DFT results

Compound  Symmetry  Case  Theory  Remark  Result
Pb2SiC  R3m  pressure: 1 GPa  DFT (PBEsol)  -  cell volume per atom 20.8 Å³/atom
Mn5Ir4  I4/mmm  pressure: 6 GPa  PBEsol+DMFT  not the ground state  largest lasting magnetic moment of any d shell in the paramagnetic regime 1.900 μ_B; maximum instantaneous local moment of a d shell 2.643 μ_B; quasi-particle mass in units of the bare band mass 2.301